Calculated properties

* GaPt3Sc4(11-20) surface (No. 166), t_film = 9.3 Å: r²SCAN surface energy σ 1.2 J/m2